Calculated properties

Compound	Symmetry	Method	Remark	Energy of mixing from Sc2InF7 and Lu2InF7 in the Cmmm structure [meV/atom]
LuScInF7	Amm2	SevenNet-0 (machine-learned potential)	doubtful: the cell and its end members may not have kept one structure	2.947